DFT results

Formula & Space group & Method & Remark & ΔH_mix relative to YSc2N3 (Pmmm) and YAl2N3 (Pmmm) [meV atom⁻¹] \\
\hline
YScAlN3 & Pmmm, #47 & AM05 & doubtful: it includes the strain energy of another functional's geometry & 17.89 \\
Y2Sc3AlN6 & Pmmm & DFT-PBE & doubtful: the cell and its end members may not have kept one structure & 39.36 \\